DFT results

r²SCAN+rVV10 run on Ag2Ti2VO10P (C2, monoclinic) finished: energy of formation = -2.40 eV/atom
rev-vdW-DF2 run on Li4O2F2 (P63/mmc, hexagonal) finished: energy of formation = -2.29 eV/atom
r²SCAN run on SnSc2S5 (C2/m, monoclinic) finished: energy of formation = -1.52 eV/atom
r²SCAN run on Al2SnTe4 (I4) finished: energy of formation = -0.44 eV/atom
GGA-PBEsol run on Hf6Sc8ZnN15 (C2/m, monoclinic) finished: energy of formation = -1.93 eV/atom
r²SCAN run on Co2La3Ge2H3O (Imm2, orthorhombic) finished: energy of formation = -1.10 eV/atom
r²SCAN+rVV10 run on IrGaSe3 (R3m, rhombohedral) finished: energy of formation = -0.50 eV/atom
r²SCANh run on FePtO2 (R-3m) finished: energy of formation = -1.20 eV/atom
r²SCAN+rVV10 run on BiTlPt2Ra6 (Amm2, orthorhombic) finished: energy of formation = -0.66 eV/atom
r²SCAN run on CaMg2N2 (P-3m1) finished: energy of formation = -0.98 eV/atom
r²SCAN run on Hf2FeNiAs2 (I-42d) finished: energy of formation = -0.73 eV/atom
r²SCAN run on half-Heusler SnCoTa finished: energy of formation = -0.25 eV/atom